DFT results

## amorphous InGaZnO4, Ga atom (bonded to 4 O; 3.98 Å from the defect) at interstitial H (charge +1; as a hydroxyl; nearest metals Zn at 2.3 Å, Zn at 2.6 Å, Zn at 2.6 Å, Zn at 2.7 Å and Ga at 2.8 Å)
HSE06 on r²SCAN geometries results
remark: such values missed their lab check; a learned potential made the glass
quadrupole interaction constant C_Q of the ⁷¹Ga nucleus: -30.1 MHz

## amorphous multicomponent oxide with In, Ga and Zn cations in a mole ratio of 3:1:1, Ga atom (bonded to 5 O; to 4 O without the defect; 3.65 Å from the defect) at an O vacancy (charge +2; the missing O was bonded to 1 In and 2 Ga; nearest metals Ga at 2.0 Å, In at 2.1 Å, Ga at 2.3 Å, Zn at 2.7 Å and In at 3.4 Å)
r2SCAN meta-GGA results
remark: such values missed their lab check; a learned potential made the glass
quadrupole interaction constant C_Q of the ⁷¹Ga nucleus: 16.8 MHz
asymmetry parameter η of the electric field gradient tensor: 0.58

## amorphous multicomponent oxide with In, Ga and Zn cations in a mole ratio of 5:1:3, Ga atom (bonded to 4 O and 1 H; to 4 O without the defect; 2.04 Å from the defect) at interstitial H (charge -1; as H on metal; nearest metals In at 1.8 Å, Ga at 2.0 Å, Ga at 2.6 Å, Zn at 2.8 Å and In at 3.4 Å)
HSE06 on r²SCAN geometries results
remark: such values missed their lab check; a learned potential made the glass; usually not the lowest form at this charge
quadrupole interaction constant C_Q of the ⁷¹Ga nucleus: 14.5 MHz

## amorphous Ga-Zn mixed oxide with a molar Ga-to-Zn ratio of 5:1, Ga atom (bonded to 5 O at 1.83 to 2.15 Å), defect-free, melt-quenched sample 1
LAK on r²SCAN geometries results
remark: such values missed their lab check; a learned potential made the glass
quadrupole interaction constant C_Q of the ⁷¹Ga nucleus: -19.6 MHz

## amorphous In-Ga-Zn oxide (In:Ga:Zn = 1:3:2), Ga atom (bonded to 5 O; 3.55 Å from the defect) at an O vacancy holding one H (charge +1; as H on metal; the missing O was bonded to 3 Ga and 1 Zn; nearest metals Ga at 1.8 Å, Ga at 2.2 Å, Ga at 2.3 Å, Zn at 2.3 Å and Ga at 2.9 Å)
HSE06 on r²SCAN geometries results
remark: such values missed their lab check; a learned potential made the glass; the sign means little, as η is near 1
quadrupole interaction constant C_Q of the ⁷¹Ga nucleus: -5.7 MHz

## amorphous multicomponent oxide with In, Ga and Zn cations in a mole ratio of 2:1:1, Ga atom (bonded to 4 O; 3.49 Å from the defect) at an O vacancy holding two H (charge 0; as two H on metals; the missing O was bonded to 4 In; nearest metals In at 1.9 Å, In at 2.4 Å, In at 2.6 Å, In at 3.5 Å and In at 3.6 Å)
LAK on r²SCAN geometries results
remark: such values missed their lab check; a learned potential made the glass; includes a lasting rearrangement of the glass
quadrupole interaction constant C_Q of the ⁷¹Ga nucleus: -12.6 MHz

## amorphous In-Ga-Zn oxide (In:Ga:Zn = 2:3:1), Ga atom (bonded to 4 O; 3.07 Å from the defect) at interstitial H (charge +1; as a hydroxyl; nearest metals Ga at 2.4 Å, In at 2.6 Å, In at 2.9 Å, Zn at 3.0 Å and Ga at 3.1 Å)
LAK on r²SCAN geometries results
remark: such values missed their lab check; a learned potential made the glass; includes a lasting rearrangement of the glass
quadrupole interaction constant C_Q of the ⁷¹Ga nucleus: -15.7 MHz

## amorphous In-Ga mixed oxide with a molar In-to-Ga ratio of 1:1, Ga atom (bonded to 5 O; 2.38 Å from the defect) at interstitial H (charge -1; as a hydroxyl; nearest metals Ga at 2.4 Å, Ga at 2.5 Å, Ga at 2.5 Å, Ga at 2.8 Å and In at 2.9 Å)
HSE06 on r²SCAN geometries results
remark: such values missed their lab check; a learned potential made the glass; it may ionize in a larger cell; metals trap two of the electrons, and in HSE06 such forms are almost never as stable as charge +1; includes a lasting rearrangement of the glass
quadrupole interaction constant C_Q of the ⁷¹Ga nucleus: 16.4 MHz

## amorphous multicomponent oxide with In, Ga and Zn cations in a mole ratio of 3:1:2, Ga atom (bonded to 4 O at 1.82 to 1.93 Å), defect-free, melt-quenched sample 5
r²SCAN with semicore states results
remark: such values missed their lab check; a learned potential made the glass; the sign means little, as η is near 1
quadrupole interaction constant C_Q of the ⁷¹Ga nucleus: 17.2 MHz

## amorphous multicomponent oxide with In, Ga and Zn cations in a mole ratio of 1:2:1, Ga atom (bonded to 4 O at 1.79 to 1.91 Å) (the higher in coupling of 2 such), defect-free, melt-quenched sample 4
HSE06 on r²SCAN geometries results
remark: such values missed their lab check; a learned potential made the glass; the sign means little, as η is near 1
quadrupole interaction constant C_Q of the ⁷¹Ga nucleus: 16.0 MHz

## amorphous multicomponent oxide with In, Ga and Zn cations in a mole ratio of 1:3:6, Ga atom (bonded to 4 O; 2.73 Å from the defect) (the higher in coupling of 2 such) at an O vacancy holding two H (charge +2; as one H on metal and a hydroxyl; the missing O was bonded to 1 Ga and 3 Zn; nearest metals Ga at 1.7 Å, Zn at 2.0 Å, Zn at 2.1 Å, Zn at 2.4 Å and Ga at 3.3 Å)
HSE06 on r²SCAN geometries results
remark: such values missed their lab check; a learned potential made the glass; includes a lasting rearrangement of the glass
quadrupole interaction constant C_Q of the ⁷¹Ga nucleus: 13.5 MHz

## amorphous multicomponent oxide with In, Ga and Zn cations in a mole ratio of 4:1:1, Ga atom (bonded to 5 O; 3.94 Å from the defect) at an O vacancy holding two H (charge +2; as one H on metal and a hydroxyl; the missing O was bonded to 2 In, 1 Ga and 1 Zn; nearest metals In at 1.6 Å, Ga at 2.4 Å, In at 2.5 Å, Zn at 2.8 Å and In at 3.7 Å)
r2SCAN meta-GGA results
remark: such values missed their lab check; a learned potential made the glass
quadrupole interaction constant C_Q of the ⁷¹Ga nucleus: 12.6 MHz
asymmetry parameter η of the electric field gradient tensor: 0.88

## amorphous multicomponent oxide with In, Ga and Zn cations in a mole ratio of 1:1:2, Ga atom (bonded to 4 O; to 5 O without the defect; 3.37 Å from the defect) at interstitial H (charge +1; as a hydroxyl; nearest metals Zn at 2.3 Å, Zn at 2.6 Å, Zn at 2.6 Å, In at 2.7 Å and In at 2.8 Å)
LAK on r²SCAN geometries results
remark: such values missed their lab check; a learned potential made the glass
quadrupole interaction constant C_Q of the ⁷¹Ga nucleus: 19.1 MHz

## amorphous In-Ga-Zn oxide (In:Ga:Zn = 1:4:1), Ga atom (bonded to 4 O; 3.84 Å from the defect) at an O vacancy (charge 0; the missing O was bonded to 1 In and 2 Ga; nearest metals Ga at 1.6 Å, Ga at 1.7 Å, In at 2.0 Å, Ga at 3.0 Å and Ga at 3.3 Å)
r2SCAN meta-GGA results
remark: such values missed their lab check; a learned potential made the glass; the sign means little, as η is near 1
quadrupole interaction constant C_Q of the ⁷¹Ga nucleus: 13.3 MHz
asymmetry parameter η of the electric field gradient tensor: 0.94

## amorphous Ga-Zn mixed oxide with a molar Ga-to-Zn ratio of 1:1, Ga atom (neighbours O at 1.81, 1.81, 1.83 and 1.88 Å; nearest metal Zn at 2.93 Å; 2.37 Å from the defect) at interstitial H (charge +1; as a hydroxyl; nearest metals Ga at 2.4 Å, Ga at 2.5 Å, Ga at 2.5 Å, Zn at 2.6 Å and Zn at 2.7 Å)
HSE06 on r²SCAN geometries results
remark: such values missed their lab check; a learned potential made the glass
quadrupole interaction constant C_Q of the ⁷¹Ga nucleus: 16.1 MHz
asymmetry parameter η of the electric field gradient tensor: 0.73

## amorphous In-Ga-Zn oxide (In:Ga:Zn = 2:1:3), Ga atom (bonded to 5 O at 1.84 to 2.07 Å), defect-free, quenched sample 1
r²SCAN with semicore states results
remark: such values missed their lab check; a learned potential made the glass
quadrupole interaction constant C_Q of the ⁷¹Ga nucleus: -14.9 MHz

## non-crystalline Ga2O3, Ga atom (bonded to 4 O; 3.95 Å from the defect) at an O vacancy (charge 0; the missing O was bonded to 3 Ga; nearest metals Ga at 1.3 Å, Ga at 1.7 Å, Ga at 2.4 Å, Ga at 3.3 Å and Ga at 3.7 Å)
r2SCAN meta-GGA results
remark: such values missed their lab check; a learned potential made the glass
quadrupole interaction constant C_Q of the ⁷¹Ga nucleus: 9.2 MHz
asymmetry parameter η of the electric field gradient tensor: 0.53

## amorphous Ga-Zn mixed oxide with a molar Ga-to-Zn ratio of 2:1, Ga atom (bonded to 4 O; 4.00 Å from the defect) at an O vacancy holding two H (charge 0; as two H on metals; the missing O was bonded to 3 Ga; nearest metals Ga at 1.6 Å, Ga at 2.2 Å, Ga at 3.1 Å, Zn at 3.2 Å and Ga at 3.3 Å)
r2SCAN meta-GGA results
remark: such values missed their lab check; a learned potential made the glass
quadrupole interaction constant C_Q of the ⁷¹Ga nucleus: -15.0 MHz
asymmetry parameter η of the electric field gradient tensor: 0.43

## amorphous In-Ga-Zn oxide (In:Ga:Zn = 4:2:3), Ga atom (neighbours O at 1.81, 1.81 and 1.97 Å; H at 1.58 Å; nearest metal In at 2.91 Å; 1.58 Å from the defect) at an O vacancy holding one H (charge +1; as H on metal; the missing O was bonded to 1 In, 1 Ga and 1 Zn; nearest metals Ga at 2.0 Å, Zn at 2.0 Å, In at 2.2 Å, In at 3.2 Å and In at 3.3 Å)
r2SCAN meta-GGA results
remark: such values missed their lab check; a learned potential made the glass; includes a lasting rearrangement of the glass
quadrupole interaction constant C_Q of the ⁷¹Ga nucleus: 27.0 MHz
asymmetry parameter η of the electric field gradient tensor: 0.49